Compound; Space group; Theory; Result
ZnCoPdO4; Imma; r²SCAN; "shortest Co–O bond length 1.91 Å; shortest Zn–O bond length 1.97 Å; shortest Pd–O bond length 2.02 Å"
V3NaBr8; R-3m; r²SCAN+U+rVV10; "shortest V–Br bond length 2.60 Å; shortest Na–Br bond length 2.79 Å"
PZT 75/25 (Pb4Zr3TiO12); Cm; r²SCAN; "shortest Ti–O bond length 1.81 Å; shortest Zr–O bond length 2.02 Å; shortest Pb–O bond length 2.38 Å"
indium(I) fluoride (InF); Pbcm; r²SCAN+rVV10; shortest In–F bond length 2.30 Å
olivine-type Mg2SiSe4; -; r²SCAN; "shortest Si–Se bond length 2.25 Å; shortest Mg–Se bond length 2.69 Å"
TaCrGaO6; P42nm; r²SCAN; "shortest Cr–O bond length 1.89 Å; shortest Ta–O bond length 1.95 Å; shortest Ga–O bond length 1.96 Å"
LaBa4O5; I4; r²SCAN; "shortest La–O bond length 2.47 Å; shortest Ba–O bond length 2.72 Å"
CuAsO3; Pmma; r²SCAN+rVV10; "shortest As–O bond length 1.68 Å; shortest Cu–O bond length 2.00 Å"
Li5TaO5; C2/m; r²SCAN; "shortest Li–O bond length 1.93 Å; shortest Ta–O bond length 1.98 Å"
gamma-Ti3O5; C2/c; r²SCAN+U; shortest Ti–O bond length 1.89 Å
BiSbTe3; P2/m; r²SCAN+rVV10; "shortest Sb–Te bond length 2.99 Å; shortest Bi–Te bond length 3.06 Å"
trirutile nickel(II) antimonate; -; r²SCAN+U; "shortest Sb–O bond length 1.98 Å; shortest Ni–O bond length 2.04 Å"
MoCoTeO6; P21212; r²SCAN+U+rVV10; "shortest Mo–O bond length 1.71 Å; shortest Te–O bond length 1.91 Å; shortest Co–O bond length 2.07 Å"
K2Na3SiP3; Pnma; r²SCAN+rVV10; "shortest Si–P bond length 2.17 Å; shortest Na–P bond length 2.90 Å; shortest K–P bond length 3.23 Å"
BaTi5O11; P21/c; r²SCAN; "shortest Ti–O bond length 1.79 Å; shortest Ba–O bond length 2.67 Å"
Sn2(SO4)F2·H2O; P21/c; r²SCAN+rVV10; "shortest H–O bond length 0.99 Å; shortest S–O bond length 1.47 Å; shortest Sn–F bond length 2.13 Å; shortest Sn–O bond length 2.18 Å"